Computed values

Within r2SCAN+rVV10, CoCp2 adsorbed on bare hexagonal La2O3(0001) (associative (non-dissociative) adsorption at 0.83 nm⁻²) is found to have a minimum C-La distance between adsorbate C and surface La of 3.18 Å, a largest Co-C bond length change upon adsorption of -0.032 Å and a maximum adsorption-induced C–C bond length change of 0.015 Å.